DFT results

We ran hybrid DFT (HSE06) on FeLuNO [P4/mmm] and found that its magnetization M is 1.00 μ_B/atom.